Q: What does PBEsol give for cubic LiYAuIn (No. 216)?
A: The bulk modulus is 84 GPa.

Q: What does HISS give for rhombohedral Y₂Zr₃Zn₂ (No. 160) (fixed La₂Zr₃Zn₂ cell) (remark: doubtful: the average over energy may be far from the value at the Fermi level itself, and can even change the other way)?
A: The density of states within about 0.2 eV of the Fermi level is 0.503 states/eV per atom.

Q: What does N12 give for Cd3Hg2S4Te (Imm2)?
A: The formation energy is -0.33 eV/atom.

Q: What does PBEsol+DMFT give for orthorhombic Mn₄Zn₃GaSi₄ (No. 38) (fixed Mn₄Zn₃GaGe₄ cell)?
A: The largest lasting moment of a d shell in the paramagnet is 2.321 μB and the largest instantaneous moment of a d shell is 2.809 μB.

Task: estimate the HSE06 result for tetragonal TlAlS₂ (No. 140).
Answer: volume 25.2 Å³/atom

Q: What does LDA give for orthorhombic ordered BaZn₂Al₀.₅Ga₀.₅Sn (No. 38) (remark: doubtful: it includes the strain energy of another functional's geometry)?
A: The energy of mixing from BaZn2AlSn and BaZn2GaSn in the I4mm structure is 0.545 meV/atom.

Task: estimate the SevenNet-l3i5 (machine-learned potential) result for tetragonal Ca₂Y₆Ga₃Si (No. 107) (remark: doubtful: it relaxed to a cell whose proportions differ from the given one's by over 8%).
Answer: volume 27.0 Å³/atom

Task: estimate the GFN1-xTB (tight binding) result for In3AlN4 (P-43m).
Answer: volume 16.0 Å³/atom

Task: estimate the PET-OMat-S (machine-learned potential) result for tetragonal Hf₃TaC₄ (No. 139).
Answer: volume 12.1 Å³/atom

Task: estimate the r²SCAN result for B2 ZnMn (Pm-3m) (on the lattice of TaMn).
Answer: mean distance to the nearest neighbour 2.637 Å and mean distance from the Zn site to its 8 nearest neighbours 2.637 Å

Q: What does r²SCAN give for hexagonal Ca₂NI (No. 194)?
A: The theoretical smallest direct gap is 2.854 eV.

Q: What does HSE06 give for tetragonal BaAuZnGe₂ (No. 107) (remark: without LO-TO splitting)?
A: The highest zone-center phonon is 172 cm-1.